a-SiO2 (4.1 OH/nm²), RuO4 adsorbed on a full inhibitor layer of methanesulfonic acid (bound by MeSO3H + OH* → CH3SO3* + H2O; 3.4 per nm²), less one molecule per cell,, simulation cell cross-section 1.45 nm² by r2SCAN+rVV10 (remark: one patch of a glass that a learned potential made; the slab has a lower form) → minimum interatomic distance between Ru of the adsorbed molecule and O of the inhibitor layer 3.16 Å, z-position of the precursor Ru relative to the top heavy atom of the undisturbed layer -0.7 Å, Q_Bader(adsorbate) -0.02 e